{"formula": "SnHfO4", "sg": "Cmmm", "xc": "PBEsol", "Debye characteristic temperature from elastic data [K]": 497.8}
{"formula": "Zn4SSe2Te", "sg": "P3m1", "xc": "PBEsol", "elastic tensor component C13 [GPa]": 36.21, "elastic tensor component C33 [GPa]": 122.1, "elastic tensor component C44 [GPa]": 22.61, "Poisson's ratio from the Hill-averaged bulk and shear moduli": 0.307, "polycrystalline P-wave velocity [km s⁻¹]": 4.342, "transverse sound velocity vt of the polycrystalline aggregate [km s⁻¹]": 2.292}
{"formula": "CaF2-type PtGa2", "case": "cell parameters taken from AuGa2", "xc": "PBEsol", "average nearest-neighbour interatomic distance [Å]": 2.634, "mean Pt-site bond distance (CN = 8) [Å]": 2.634}
{"formula": "BiSbSTe2", "case": "free-standing 2D crystal", "xc": "PBE", "calculated direct gap Eg,dir [eV]": 1.075}
{"formula": "Ba3NiSi2O8", "sg": "C2/c", "xc": "PBE+U", "volume [Å3/atom]": 14.5}
{"formula": "IrSi2", "sg": "Fm-3m", "case": "+2.4% uniaxial strain along [001], other dimensions held", "xc": "optB88-vdW", "minimum optical phonon frequency ω_min at the Γ point (imaginary modes negative) [1/cm]": 225.8}
{"formula": "Hf2ZrS6", "sg": "C2/m", "case": "ε_biax = -4.5% in the (001) plane", "xc": "r2SCAN+D3(BJ)-ATM", "minimum optical phonon frequency ω_min at the Γ point (imaginary modes negative) [1/cm]": 53.64}
{"formula": "GeSSe", "sg": "P3m1", "xc": "RPBE", "remark": "doubtful: so small a gap may close between the k-points", "calculated E_gap [eV]": 0.07}